Computed values

Y8CuZn2 [C2/m] by r2SCAN meta-GGA -> minimum Y–Zn interatomic distance 2.84 Å, minimum Y–Cu interatomic distance 2.98 Å
Cs3IF2 [Immm] by r²SCAN+rVV10 -> volume per atom 36.4 A^3/atom
Hf3PdPt12 [P4/mmm] by r2SCAN meta-GGA -> resistivity–mean free path product along the worst axis 37.7 ×10⁻¹⁶ Ω m²
Na2Ag3Br8 [C2/m] by r²SCAN+rVV10 -> minimum Ag–Br interatomic distance 2.55 Å, minimum Na–Br interatomic distance 2.94 Å
UBr2F [R3m] by r²SCAN+rVV10 -> avg. Bader vol. (U) 20.2 Å³, avg. Bader vol. (Br) 36.4 Å³, avg. Bader vol. (F) 11.5 Å³
YScMg14 [P4/mmm] by r2SCAN meta-GGA -> CIELAB lightness 89, color coordinate a* 2, yellowness (b*) 3, chroma (C*ab) 4
YMgAg4 [C2/m] by r2SCAN meta-GGA -> real part of the dielectric function at 633 nm -7.6, imaginary permittivity ε″ at 633 nm 12
SrCuTaS4 [P21/m] by r²SCAN+rVV10 -> avg. Bader vol. (Sr) 19.8 Å³, avg. Bader vol. (Cu) 13.7 Å³, avg. Bader vol. (Ta) 14.2 Å³, avg. Bader vol. (S) 30.7 Å³
Nb2MoSb [Ama2] by r2SCAN meta-GGA -> unscreened Drude plasma frequency ħω_p 4.08 eV, minimum unscreened plasma energy over polarizations 3.96 eV, lowest plasmon energy ħω_pl 20.73 eV, absorptance averaged over the solar spectrum in the opaque limit 39 %, visible light transmittance of a 10 nm film 12 %, hyperbolic window width 0.00 eV
BaEu2ZnO5 [Pnma] by r2SCAN meta-GGA -> EFG Vzz (Ba) 11.1 ×10²¹ V/m², quadrupole asymmetry parameter for barium 0.21, magnitude of CQ(Ba) 63.3 MHz, frequency of the uppermost Ba NQR line 31.9 MHz, EFG Vzz (Zn) 4.11 ×10²¹ V/m², quadrupole asymmetry parameter for zinc 0.16
Sr2Ir2O7 [Imma] by r2SCAN meta-GGA -> fractional change in magnetic moment per fractional change in volume 0.87, bulk modulus under hydrostatic loading 162 GPa
LaCo3Ni2 [P6/mmm] by r2SCAN meta-GGA -> distance between nearest cobalt atoms 2.45 Å, minimum Co–Ni interatomic distance 2.50 Å, minimum La–Ni interatomic distance 2.83 Å
NaTlSrI4 [Imma] by r²SCAN+rVV10 -> theoretical min. direct gap 3.73 eV, theoretical band gap including spin-orbit coupling 2.94 eV
La2Pd2Si3 [Cmcm] by r2SCAN meta-GGA -> average La Bader charge 1.46 e, average Pd Bader charge -0.65 e, average Si Bader charge -0.54 e
CoNi3 [Imm2] by r2SCAN meta-GGA -> formation enthalpy 0.03 eV per atom
Ti2Cr [I4/mmm] by r2SCAN meta-GGA -> 3d-projected electron count per Ti site in the occupied bands 2.9, occupied Ti 3d band center relative to the Fermi level -1.35 eV, 3d-projected electron count per Cr site in the occupied bands 4.9, occupied Cr 3d band center relative to the Fermi level -2.44 eV
Mg4Pt2AgAu [R-3m] by r2SCAN meta-GGA -> theoretical band gap including spin-orbit coupling 0.00 eV
HgSiSe3 [P-1] by r²SCAN+rVV10 -> average electron effective mass 1.20 m0
GdRh5 [P6/mmm] by r2SCAN meta-GGA -> average Gd Bader charge 1.71 e, average Rh Bader charge -0.34 e
K2RuONBr5 [Pnma] by r²SCAN+rVV10 shifted to the HSE06 gap -> static index of refraction (electronic only) 1.99, high-frequency dielectric constant 3.97, refractive index at 589 nm 2.08, optical anisotropy Δn in the long-wavelength limit 0.118, birefringence Δn at 589 nm 0.144, νd 14
C8H8ClN3S [P-1] by r²SCAN+rVV10 -> effective hole mass along a direction 26° from the a axis 5.0 m0, hole effective mass at 9° from [1−10] 7.1 m0, hole effective mass at 3 degrees from the crystallographic c direction 24 m0
CuMg30NiO32 [P4/mmm] by HSE06 hybrid DFT -> theoretical electronic band gap 3.24 eV
TiCo6Ga5 [Cmmm] by r2SCAN meta-GGA -> average Ti Bader charge 1.38 e, average Co Bader charge -0.43 e, average Ga Bader charge 0.23 e
Rb2Ce2Te5 [Cmce] by r²SCAN+rVV10 -> theoretical electronic band gap 0.27 eV
TiTaMo [Cm] by r2SCAN meta-GGA -> Ti 3d partial density of states at the Fermi level per eV per Ti atom 1.34, Ta 5d partial density of states at the Fermi level per eV per Ta atom 0.96, Mo 4d partial density of states at the Fermi level per eV per Mo atom 0.59
C6H2Cl4InN2S4 [Cmcm] by r²SCAN+rVV10 -> 5s-projected electron count per In site in the occupied bands 0.8, barycentre of the filled part of the In 5s band referenced to the valence band edge Ev -7.63 eV, 5p-projected electron count per In site in the occupied bands 0.8, barycentre of the filled part of the In 5p band referenced to the valence band edge Ev -4.12 eV, 2p-projected electron count per C site in the occupied bands 2.6, barycentre of the filled part of the C 2p band referenced to the valence band edge Ev -6.26 eV
Sr6PtBi2 [P-62m] by r²SCAN+rVV10 -> formation enthalpy -0.80 eV per atom
BaAt3 [P21/m] by r²SCAN+rVV10 -> avg. Bader vol. (Ba) 29.0 Å³, avg. Bader vol. (At) 52.4 Å³
LaInAs [P4/nmm] by r²SCAN+rVV10 -> ε″ (interband, 0.5 eV) 11, ε″ (interband, 0.75 eV) 13, ε″ (interband, 1 eV) 13, ε″ (interband, 1.25 eV) 14, ε″ (interband, 1.5 eV) 7.0, ε″ (interband, 2 eV) 7.1
Sn3As2Te6 [R-3m] by r²SCAN+rVV10 -> bulk-to-shear modulus ratio 1.53, longitudinal wave velocity 3.46 km s⁻¹, transverse acoustic velocity 2.05 km s⁻¹, mean sound velocity vm 2.27 km s⁻¹, characteristic Debye temperature Θ 218 K, κL,min 0.44 W/mK
Sr4Se3S [P2/c] by r²SCAN+rVV10 -> density of states effective mass for electrons 0.97 m0, electron effective density of states (Nc) at 300 K 2.4e+19 cm⁻³, energy separation between the two lowest conduction bands 0.00 eV, mh* 0.87 m0, DOS effective mass m*_DOS (holes) 1.4 m0, valence-band effective DOS at 300 K 4.4e+19 cm⁻³
Ag4AuGa3 [I4/mmm] by r2SCAN meta-GGA -> CIELAB lightness 91, color coordinate a* 2, yellowness (b*) 2, chroma (C*ab) 2